1. Ir2RhAl8 (Immm), (001) surface, 11.4 Å film: HSE06 hybrid DFT electronic density of states near the Fermi level (within about 0.2 eV) 0.249 states/eV per atom
2. Ba8La (I4/mmm): r2SCAN meta-GGA electronic density of states near the Fermi level (within about 0.2 eV) 1.676 states/eV per atom
3. Pd<sub>3</sub>Au<sub>2</sub>In<sub>2</sub>Sn (R3m), (11-20) surface plane, 8.8 Å film: DFT (PBEsol) (remark: doubtful: the cells may differ in a second way, such as a distortion that only some of them made, so their differences needn't come from the stated change) electronic density of states near the Fermi level (within about 0.2 eV) 0.421 states/eV per atom
4. Zr<sub>2</sub>PtGe (P2<sub>1</sub>/m), (010) surface plane, 3.9 Å film: HSE06 hybrid DFT electronic density of states near the Fermi level (within about 0.2 eV) 0.792 states/eV per atom
5. Co<sub>2</sub>AgCu<sub>2</sub>Al<sub>5</sub> (Cm), (010) surface plane, 6.0 Å film: HSE12s electronic density of states near the Fermi level (within about 0.2 eV) 0.332 states/eV per atom
6. Ti2PtNiAl2 (P-6m2), (11-20) surface, 4.3 Å film: r2SCAN+rVV10 electronic density of states near the Fermi level (within about 0.2 eV) 1.070 states/eV per atom
7. LaRhAsF (P4/nmm), (100) surface plane, 12.0 Å film: r2SCAN+SOC electronic density of states near the Fermi level (within about 0.2 eV) 0.316 states/eV per atom
8. Ti2V3Si4 (P21/c), (100) surface, 12.1 Å film: WC electronic density of states near the Fermi level (within about 0.2 eV) 0.566 states/eV per atom
9. HfGe (Cmcm): r2SCAN+D3(BJ)+SOC electronic density of states near the Fermi level (within about 0.2 eV) 0.290 states/eV per atom, Fermi velocity averaged over the Fermi surface 4.100 10⁵ m/s
10. MnCr<sub>2</sub>TaO<sub>8</sub> (Cmmm), (100) surface plane, 9.5 Å film: DFT-LDA (remark: not the ground state) electronic density of states near the Fermi level (within about 0.2 eV) 0.473 states/eV per atom, spin polarization P close to the Fermi level 82.16 %, maximum atom-resolved spin moment 3.611 Bohr magnetons
11. SrCa<sub>2</sub>Au<sub>3</sub> (P4/mmm), (101) surface plane, 13.8 Å film: WC electronic density of states near the Fermi level (within about 0.2 eV) 0.639 states/eV per atom
12. La<sub>3</sub>Sb<sub>2</sub>S (P-3m1), (10-10) surface plane, 3.8 Å film: DFT (PBEsol) electronic density of states near the Fermi level (within about 0.2 eV) 0.566 states/eV per atom
13. La<sub>2</sub>ZnSi (P2<sub>1</sub>/m), (010) surface plane, 6.2 Å film: r2SCAN meta-GGA electronic density of states near the Fermi level (within about 0.2 eV) 0.949 states/eV per atom
14. PtSn<sub>4</sub> (P4/nbm), (001) surface plane, 11.2 Å film: DFT (PBEsol) (remark: doubtful) electronic density of states near the Fermi level (within about 0.2 eV) 0.456 states/eV per atom
15. SrAg<sub>2</sub>GaSi (I4mm): HISS electronic density of states near the Fermi level (within about 0.2 eV) 0.294 states/eV per atom
16. V11Ru (Immm), (001) surface, 18.7 Å film: r2SCAN meta-GGA electronic density of states near the Fermi level (within about 0.2 eV) 1.247 states/eV per atom
17. Mg<sub>3</sub>Pt<sub>7</sub> (C2/m), (100) surface plane, 13.9 Å film: DFT (PBEsol) electronic density of states near the Fermi level (within about 0.2 eV) 0.664 states/eV per atom
18. YbSn<sub>3</sub> (Pm-3m), (111) surface plane, 10.7 Å film: HSE06 hybrid DFT electronic density of states near the Fermi level (within about 0.2 eV) 0.331 states/eV per atom
19. ScPdAu<sub>4</sub>, (010)-oriented slab, about 9 Å thick (on the ordered crystal's own axes): rev-vdW-DF2 electronic density of states near the Fermi level (within about 0.2 eV) 0.511 states/eV per atom
20. V3Mo8 (C2/m), (100) surface, 14.1 Å film: BEEF-vdW electronic density of states near the Fermi level (within about 0.2 eV) 0.792 states/eV per atom
21. TaNbMo<sub>2</sub> (Cmm2), (100) surface plane, 9.5 Å film: r2SCAN meta-GGA electronic density of states near the Fermi level (within about 0.2 eV) 1.005 states/eV per atom
22. Fe<sub>4</sub>Ir, (110)-oriented slab, about 9 Å thick ({310} on the underlying cubic axes): DFT (PBEsol) electronic density of states near the Fermi level (within about 0.2 eV) 1.151 states/eV per atom, spin polarization P close to the Fermi level -13.01 %, maximum atom-resolved spin moment 2.921 Bohr magnetons
23. AgCu2Al4 (I4mm), (100) surface, 5.5 Å film: HSEsol (remark: doubtful: the cells may differ in a second way, such as a distortion that only some of them made, so their differences needn't come from the stated change) electronic density of states near the Fermi level (within about 0.2 eV) 0.263 states/eV per atom
24. Pt8Ag (I4/mmm), (100) surface, 15.1 Å film: r2SCAN meta-GGA electronic density of states near the Fermi level (within about 0.2 eV) 1.153 states/eV per atom